First-principles data

r2SCAN gives Ti₄C₃Sb [C2/m] a cell volume per atom of 12.6 Å³/atom.
r2SCAN predicts that a gold-for-scandium substitution (8-fold site) in Sc₅Ge₃ [P6₃/mcm] (site fraction 1/20) has a unit-cell edge length a of 7.947 Å, a lattice parameter c of 5.853 Å, an average nearest-neighbor distance at the 8-coordinate dopant site of 2.902 Å and a ΔV/V (per-atom volumes) of -0.537 %.
PBEsol gives the (11-20) surface of NaNiO6I [P312] (9.9 Å film) an E_vac − E_CBM of 6.38 eV.
HSE06 gives a (010) slab of Mg₃Ga₂Al [Ibam] (21.3 Å thick film) (remark: doubtful: it includes the strain energy of another functional's geometry) a γ_surf of 0.69 J m-2.
r2SCAN gives 2H-InAs a unit-cell edge length a of 4.310 Å and a lattice parameter c of 7.083 Å. Experiment gives InAs (P63mc) a = 4.274 Å (wurtzite).
r2SCAN gives a neutral titanium-on-ruthenium antisite defect in Ti₂RuZn [P4/mmm] (calculated in a cell of 32 atoms) a density of states N(E) averaged over approximately EF ± 0.4 eV of 0.669 states/eV per atom.
LDA gives Cr₅MnSi₂ [P4̄m2] a density of states N(E) averaged over approximately EF ± 0.4 eV of 0.778 states/eV per atom.
PBEsol predicts that the neutral hafnium vacancy (12-fold site) in Hf₄Co₇Ge₃Si₃ [R3m] (calculated in a cell of 34 atoms) has a density of states N(E) averaged over approximately EF ± 0.4 eV of 0.484 states/eV per atom.
PBEsol gives Nb4Ru5Co [C2/m] a bulk modulus B0 of 260 GPa.
evGW0@r²SCAN predicts that Bi₂As₂Se₃O₄ [Amm2] has a computed energy band gap of 0.59 eV.
r2SCAN gives GdPd₂GaSi₂ [Cmmm] a bulk modulus B0 of 134 GPa.
EAM (force field) gives Pd5Au [C2/m] a lowest q = 0 optical phonon frequency ν_opt (minus sign if imaginary) of 76.61 1/cm.
r2SCAN predicts that a tellurium-for-tungsten substitution in WO₃ [P4/nmm] (site fraction 1/8) has a unit-cell edge length a of 5.346 Å, a lattice parameter c of 3.866 Å, an average nearest-neighbor distance at the 6-coordinate dopant site of 1.900 Å and a ΔV/V (per-atom volumes) of -1.427 %.
r2SCAN predicts that a (001) slab of MgHf₅Ir₆ [Immm] (19.6 Å thick film) has a density of states N(E) averaged over approximately EF ± 0.2 eV of 0.558 states/eV per atom.
PBEsol gives a carbon-for-nitrogen substitution (site 2 of 3) in ScIn₅N₆ [P31m] (site fraction 1/18) a net spin magnetic moment per cell of 1 μB and a maximum site-projected spin moment of 0.439 μB.
HSEsol predicts that the neutral boron vacancy (site 3 of 3) in HfFeB₄ [Cmmm] (calculated in a cell of 24 atoms) has a density of states N(E) averaged over approximately EF ± 0.4 eV of 0.188 states/eV per atom.
HSE12s predicts that a lead-for-aluminum substitution (next to 12 Ag) in Ag₇Al₃ [P1̄] (site fraction 1/9) has a density of states N(E) averaged over approximately EF ± 0.4 eV of 0.240 states/eV per atom.
SOGGA predicts that the (010) surface of La6ZnIn5 [Cmmm] (16.4 Å film) (remark: doubtful: the cells may differ in a second way, such as a distortion that only some of them made, so their differences needn't come from the stated change) has a density of states N(E) averaged over approximately EF ± 0.2 eV of 0.717 states/eV per atom.
LDA predicts that the neutral oxygen vacancy (next to 1 Al, 2 Ga and 1 Mg) in ordered Mg₀.₅Zn₀.₅GaAlO₄ [Imm2] (relative to the pure elements, supercell of 28 atoms) (remark: doubtful: it includes the strain energy of another functional's geometry) has a formation energy E_f of 6.30 eV.
r2SCAN gives Hf3Zn2In [P4/mmm] a density of states N(E) averaged over approximately EF ± 0.4 eV of 0.739 states/eV per atom, a VRH shear modulus G of 47.86 GPa, an aggregate Young's modulus Y (VRH) of 125.8 GPa, an elastic constant C11 of 156.4 GPa, an elastic constant C12 of 86.85 GPa and an elastic constant C13 of 95.37 GPa.
r²SCAN+rVV10 gives a (100) slab of ScNiC₂ [P4/nmm] (10.0 Å thick film) a density of states N(E) averaged over approximately EF ± 0.2 eV of 0.456 states/eV per atom.
LDA predicts that a (112̄0) slab of SrBeAsH [P3m1] (5.9 Å thick film) (remark: doubtful: it includes the strain energy of another functional's geometry) has a γ_surf of 1.04 J m-2.
OFR2 predicts that TiIrSi [Pnma] has a density of states N(E) averaged over approximately EF ± 0.4 eV of 0.636 states/eV per atom.
SCAN0 predicts that Y4AlGa3O12 [P-1] (remark: doubtful: it includes the strain energy of another functional's geometry) has a ΔH_mix relative to YGaO₃ (Pnma) and YAlO₃ (Pnma) of 4.407 meV per atom.